Computed values

* zinc-blende GaP in F-43m, Co on Ga's site, charge -1, 3 unpaired electrons, no free-carrier scattering, 1e20 defects/cm³: r2SCAN + T-matrix and Boltzmann transport (remark: this method missed its lab check on dopants that give free carriers; the defect's scattering is probably a little low; leaves out scattering by the defect's spin or reorientation; the change in the bonds probably reaches beyond the atoms calculated) loss of lattice thermal conductivity (LTC) at 300 K 17 %, additional thermal resistivity at 300 K 1.9 m K/kW
* Sn substitutional at the Ga site of freestanding single-layer GaS: r2SCAN+rVV10 (remark: a lower bound, as the guest's own compounds aren't counted; not checked against measurements) Ga-rich formation energy for charge state q = 0, with tin supplied from α-Sn 2.06 eV, S-rich formation energy for charge state q = 0, with tin supplied from α-Sn 0.59 eV
* a shorted capacitor of polar (Pca21) Hf0.5Zr0.5O2 (001) on W(110) and under Mo(110), 8 cation planes thick, ordered alloy, bcc W and bcc Mo strained to fit the film, abrupt single-domain model, polarization counted from cubic fluorite, at the bottom electrode: TASK on r2SCAN+rVV10 geometries (remark: the same calculation in r2SCAN+rVV10 missed its lab check; sensitive to the k-mesh; includes any change in the interface's bonding) Δφ_Bn on switching P from pointing toward the electrode to pointing away from it -0.37 eV
* clean Ru(0001), reaction Ru(EtCp)2 → C14H17Ru* + H* (by C-H scission; Ru(EtCp)2 = bis(ethylcyclopentadienyl)ruthenium) at a full inhibitor layer of pyridine (bound by pyridine → pyridine*; 2.5 per nm²), 1.57 nm² cell: optB88-vdW//r2SCAN+rVV10 (remark: not checked against measurements; other bonds change too; the inhibitors move aside, over an unknown barrier) transition-state energy relative to the separated reactants 0.36 eV, barrier height measured from the adsorbed state 1.43 eV, E_TS(inhibited) − E_TS(uninhibited), each at its best site 2.04 eV, ΔE_r for forming the adsorbed products from the non-interacting reactants -0.32 eV
* amorphous InGaZnO4 (cooled at 270 K/ps), Zn atom (bonded to 5 O; 3.54 Å from the defect) at an O vacancy (charge 0; the missing O was bonded to 2 In, 1 Ga and 1 Zn; nearest metals Ga at 1.5 Å, Zn at 2.2 Å, In at 2.3 Å, In at 2.8 Å and Ga at 3.3 Å): HSE06 on r2SCAN geometries (remark: such values missed their lab check; a learned potential made the glass; the sign means little, as η is near 1) ⁶⁷Zn quadrupolar coupling constant C_Q -14.2 MHz
* otherwise H-saturated Si(110), reaction Si3H8(g) → Si2H5* + SiH3* (dissociative adsorption) at two bonded surface atoms (bare Si and bare Si), 1.25 nm² cell: transition-state theory on HSE06-D3(BJ)//r2SCAN+rVV10 with a CCSD(T) cluster correction (remark: r2SCAN+rVV10 missed its lab check on barriers; a lower path may exist) log10[k(800 °C)/s⁻¹], starting from the adsorbed state 9.8, log10[k(1000 °C)/s⁻¹], starting from the adsorbed state 10.2
* wurtzite Ga0.75Sc0.25N containing 8.33 at.% lanthanum relative to total cations, stress-free, one quasi-random Ga32Sc12La4N48 cell: PBEsol (remark: not checked against measurements) unit-cell dimension a 3.340 Å, unit-cell dimension along the c axis 5.242 Å
* hafnium zirconate (HfZrO4) in P-1, titanium substitutional on zirconium, an ordered alloy: HSE06 (remark: less sure for a partly filled d or f shell; a charge may not be stable; the host's gap may be too narrow; this method missed its lab check) transition level ε(1-/2-) measured from the VBM 5.25 eV, transition level ε(1-/2-) measured down from the CBM 0.20 eV